{"compound": "tetragonal ZnCN2 (110) on a cubic Si (111) substrate", "method": "r2SCAN+rVV10", "shortest distance across [Å]": 1.84}
{"compound": "tetragonal TaO2 (110) on a cubic SrTiO3 (100) substrate", "method": "r2SCAN+rVV10", "shortest distance across [Å]": 1.89, "interface dipole [eV]": 0.538}
{"compound": "rhombohedral CdCl2 (0001) on a cubic CaO (100) substrate", "method": "r2SCAN+rVV10", "work of separation [J/m²]": 0.296, "shortest distance across [Å]": 3.05, "interface dipole [eV]": 0.00901}
{"compound": "ferroelectric orthorhombic ZrO2 (210) on a hexagonal GaN (11-20) substrate", "method": "r2SCAN+rVV10", "work of separation [J/m²]": 1.59, "shortest distance across [Å]": 1.91, "interface dipole [eV]": -0.517}
{"compound": "SiO2 (001) (P4_12_12) covered by cubic TiW (100) [bcc (100)]", "method": "r2SCAN+rVV10 with HSE06 band edges", "remark": "this method failed a lab check: a barrier's change between two metals on one substrate", "electron barrier [eV]": 2.99, "hole barrier [eV]": 4.57}
{"compound": "orthorhombic Hf3AlN (001) on a cubic C (111) substrate", "method": "r2SCAN+rVV10", "shortest distance across [Å]": 1.99}
{"compound": "P21 HfZrO4(001) [ferroelectric hafnia (100)] on Pnma GeS(001)", "method": "r2SCAN+rVV10 with HSE06 band edges", "valence offset (film less substrate) [eV]": -3.11, "conduction offset (film less substrate) [eV]": 0.918}
{"compound": "cubic LiCl (100) grown on cubic CsF (100)", "method": "r2SCAN+rVV10 with HSE06 band edges", "valence offset (film less substrate) [eV]": 0.0770, "conduction offset (film less substrate) [eV]": 0.625}